We ran MACE-MPA-0 (machine-learned potential) on AgAuO₂ (Pmna, No. 53) (remark: doubtful: it relaxed to a cell whose proportions differ from the given one's by over 8%) and found that its average volume per atom is 15.5 Å³/atom.
We ran r2SCAN+D4 on Al₂MgBa₂O₆ (R3̄m, No. 166) and found that its ε∞ (isotropic average) is 3.506, its static refractive index n(0) averaged over directions is 1.872 and its birefringence n∥ − n⊥ relative to the optic axis is 0.020.
When Ru₂Si (Fm3̄m, No. 225) is calculated with LDA, the DOS near EF (about ±0.2 eV) is 1.066 states/eV per atom and the average vF is 5.149 10⁵ m/s.
When CoRh₂Mo₃ (P6̄m2, No. 187) (pressure: 4 GPa) is calculated with PET-OMat-S (machine-learned potential), the lowest Γ-point phonon frequency excluding acoustic modes (imaginary reported as negative) is 70.65 cm-1.
We ran GFN1-xTB (tight binding) on ZrS (I4₁md, No. 109) (remark: without LO-TO splitting) and found that its maximum zone-center phonon frequency (no LO-TO splitting) is 237 cm-1.
We ran LDA on ZrSi₂O₆ (P3̄1m, No. 162) and found that its heat of formation is -3.31 eV per atom.
We ran PBEsol on MgLi₂GeSe₃S (P1, No. 1) and found that its heat of formation is -0.93 eV per atom.
We ran HSE06 on defect chalcopyrite Ga₂MnS₄ ((001) in-plane biaxial strain of +1.5%) and found that its perpendicular strain ε⊥ along the (001) normal is -1.709 %.
When Na7TaO6 (R3) is calculated with PBEsol, the conduction-band effective mass is 0.42 mₑ.
We ran LAK on RhCaO₆I (P312, No. 149) and found that its computed energy band gap is 2.42 eV.
When ZnMg₃O₄ (R3̄m, No. 166) is calculated with LDA, the average volume per atom is 9.3 Å³/atom.
When Sn4Si3C (P3m1) (+2.25% biaxial strain in the (0001) plane) is calculated with HSE06, the average volume per atom is 25.1 Å³/atom.
When MnCu₂SiSe₄ (I4̄2m, No. 121) is calculated with HSE06, the lowest Γ-point phonon frequency excluding acoustic modes (imaginary reported as negative) is 57.31 cm-1.
We ran HSE06 on IrCdLiH₆ (F4̄3m, No. 216) and found that its lowest Γ-point phonon frequency excluding acoustic modes (imaginary reported as negative) is -241.6 cm-1.
We ran LDA on Cd₄Se₃Te (Cmmm, No. 65) and found that its heat of formation is -0.37 eV per atom.
We ran PBEsol on BaB₂PbO₆ (R3̄, No. 148) ((101̄0) in-plane biaxial strain of +2%) and found that its average volume per atom is 13.9 Å³/atom.